## In3BP4 (P-4m2)
GFN1-xTB (tight binding) results
shear modulus (Hill average): 25.99 GPa
Young's modulus (Hill average): 70.45 GPa
elastic constant C11: 112.0 GPa
elastic constant C12: 53.13 GPa
elastic constant C13: 69.71 GPa
elastic constant C33: 128.0 GPa

## cubic GaNiAs (No. 216)
MACE-MPA-0 (machine-learned potential) results
shear modulus (Hill average): 29.44 GPa
Young's modulus (Hill average): 80.58 GPa
elastic constant C11: 146.2 GPa
elastic constant C12: 80.34 GPa
elastic constant C44: 27.33 GPa
Poisson's ratio (Hill average): 0.369

## tetragonal Zn₂OsY₃ (No. 123)
PET-OMat-S (machine-learned potential) results
shear modulus (Hill average): 36.39 GPa
Young's modulus (Hill average): 93.29 GPa
elastic constant C11: 127.2 GPa
elastic constant C12: 51.34 GPa
elastic constant C13: 51.06 GPa
elastic constant C33: 89.16 GPa

## rhombohedral AlIn₃As₃Sb (No. 160)
PET-MAD-S 1.6 (machine-learned potential) results
shear modulus (Hill average): 24.57 GPa
Young's modulus (Hill average): 64.04 GPa
elastic constant C11: 89.09 GPa
elastic constant C12: 37.10 GPa
elastic constant C13: 32.99 GPa
elastic constant C33: 104.7 GPa

## cubic PdBaF₆ (No. 225)
SevenNet-l3i5 (machine-learned potential) results
shear modulus (Hill average): 9.63 GPa
Young's modulus (Hill average): 26.66 GPa
elastic constant C11: 82.39 GPa
elastic constant C12: 16.78 GPa
elastic constant C44: 2.82 GPa
Poisson's ratio (Hill average): 0.385

## tetragonal Au₂SrBa₄S₈ (No. 139)
MACE-MPA-0 (machine-learned potential) results
shear modulus (Hill average): 16.25 GPa
Young's modulus (Hill average): 42.93 GPa
elastic constant C11: 57.04 GPa
elastic constant C12: 41.12 GPa
elastic constant C13: 21.48 GPa
elastic constant C33: 78.29 GPa

## monoclinic Al₂Zn₄Ag (No. 12)
PBEsol results
shear modulus (Hill average): 19.00 GPa
Young's modulus (Hill average): 52.92 GPa
Poisson's ratio (Hill average): 0.392
longitudinal speed of sound in a polycrystal: 4.091 km/s
transverse speed of sound in a polycrystal: 1.722 km/s
elastic Debye temperature: 231.7 K

## monoclinic CaLi₂I₄ (No. 12)
PET-OMat-S (machine-learned potential) results
shear modulus (Hill average): 5.41 GPa
Young's modulus (Hill average): 13.90 GPa
Poisson's ratio (Hill average): 0.284
longitudinal speed of sound in a polycrystal: 2.260 km/s
transverse speed of sound in a polycrystal: 1.241 km/s
elastic Debye temperature: 122.6 K

## orthorhombic AuCuRb₂O₄ (No. 38)
SevenNet-l3i5 (machine-learned potential) results
shear modulus (Hill average): 13.61 GPa
Young's modulus (Hill average): 35.72 GPa
highest zone-centre vibration of the computed cell: 581.1 cm⁻¹
energy of mixing from RbCuO2 and RbAuO2 in the Cmcm structure: 3.111 meV/atom
Poisson's ratio (Hill average): 0.312
longitudinal speed of sound in a polycrystal: 3.237 km/s

## trigonal Cd₆SSeTe₄ (No. 156)
PET-MAD-S 1.6 (machine-learned potential) results
shear modulus (Hill average): 9.50 GPa
Young's modulus (Hill average): 26.45 GPa
elastic constant C11: 57.36 GPa
elastic constant C12: 35.11 GPa
elastic constant C13: 29.07 GPa
elastic constant C33: 69.69 GPa

## trigonal HfAg₂Br₆ (No. 162)
rVV10 results
shear modulus (Hill average): 6.24 GPa
Young's modulus (Hill average): 16.94 GPa
elastic constant C11: 37.38 GPa
elastic constant C12: 20.45 GPa
elastic constant C13: 9.86 GPa
elastic constant C33: 28.07 GPa

## orthorhombic V₂TiSb (No. 40)
PET-OMat-S (machine-learned potential) results
shear modulus (Hill average): 52.96 GPa
Young's modulus (Hill average): 140.9 GPa
Poisson's ratio (Hill average): 0.330
longitudinal speed of sound in a polycrystal: 5.426 km/s
transverse speed of sound in a polycrystal: 2.731 km/s
elastic Debye temperature: 362.8 K